First-principles data

At the rev-vdW-DF2 level, the reaction Al(N(CH3)2)(dmap)* → Al(N(CH3)2)* + dmap* on Al-terminated θ-CuAl2(001) (dmap: 1-dimethylamino-2-propoxide) (remark: this method missed its lab check) shows an activation barrier from the adsorbed reactant of 1.46 eV.

At the transition-state theory on r2SCAN+rVV10 level, the reaction Ru(dmbd)(CO)3 → Ru(dmbd)(CO)3* (between the inhibitors; Ru(dmbd)(CO)3 = tricarbonyl(2,3-dimethylbutadiene)ruthenium) at a full inhibitor layer of pyridine (bound by pyridine → pyridine*; 2.5 per nm²) on bare ruthenium(0001) (surface cell area 1.57 nm², p = 10 Pa) (remark: not checked against measurements; from a constrained structure, not a true saddle; the inhibitors move aside, over an unknown barrier; the top may be a constrained point on the way into the layer; with estimated vibrations) shows a log10 of the prefactor of the reaction from the adsorbed state in s⁻¹ (250 °C) of 12.1 and a log10 of the rate constant of the reaction from the adsorbed state in s⁻¹ (250 °C) of -6.8.

At the HSE06 level, Cr on Si's site in 4H-SiC [P63mc] (4H polytype, charge -1, spin 3/2, on the quasi-cubic site of Si, about Cs symmetry, nucleus: Si with 4 C at 1.86 to 1.90 Å, 3.05 Å from the atom with the most spin, mean of 2 alike) shows a net spin on the atom (in its Voronoi cell) of 0.005 electrons, a net s spin on the atom (in its PAW sphere) of 0.003 electrons, a net p spin on the atom (in its PAW sphere) of 0.004 electrons and a net d spin on the atom (in its PAW sphere) of -0.001 electrons.

At the transition-state theory on r2SCAN+rVV10 level, the reaction C6H13* + H2 → C6H14 + H* at a full inhibitor layer of hexanethiol (bound by HexSH → C6H13* + S* + ½ H2; 2.6 per nm²) on bare molybdenum(110) (surface cell area 1.54 nm², p = 10 Pa) (remark: this method missed its lab check on layers' densities and losses) shows a log10 of the rate constant of desorption of the gaseous product in s⁻¹ (250 °C) of 10.7 and a log10 of the reaction probability per collision (250 °C) of -3.8.

At the r2SCAN level, La substituting for Ag at the unstable stacking fault for 1/6[11-2] slip on (111) in Ag [Fm-3m] (remark: not checked against measurements) shows a segregation energy (on the site nearest the fault plane, negative if bound) of -0.160 eV and a change in the fault energy per 1% of sites (estimated for a dilute random solution) of -5.7 mJ/m².

According to HSE06 on r2SCAN geometries, an O atom (bonded to 1 In, 1 Ga and 1 Zn; 2.75 Å from the defect) at interstitial H (charge -1; as H on metal; nearest metals Ga at 1.6 Å, Ga at 2.2 Å, In at 2.2 Å, Ga at 2.8 Å and Zn at 3.0 Å) in amorphous InGaZnO4 quenched at 270 K/ps (remark: such values missed their lab check; a learned potential made the glass; usually not the lowest form at this charge; the sign means little, as η is near 1) has a quadrupole coupling C_Q of ¹⁷O of 4.98 MHz.

At the a collision-limit estimate on PBE0-D3(BJ) level, the gas-phase reaction MnF3 → MnF2 + F (remark: not checked against measurements) shows a log10 of an upper bound on the high-pressure rate constant in s⁻¹ (200 °C) of -17.5, a log10 of an upper bound on the high-pressure rate constant in s⁻¹ (300 °C) of -11.7 and a log10 of an upper bound on the high-pressure rate constant in s⁻¹ (400 °C) of -7.6.

According to PBE0-D3(BJ)//ωB97X-D3(BJ), the gas-phase dissociative electron attachment e⁻ + ZnCl(StBu) → ZnCl⁻ + StBu (remark: not checked against measurements) has a thermochemical threshold energy at 0 K of 1.26 eV.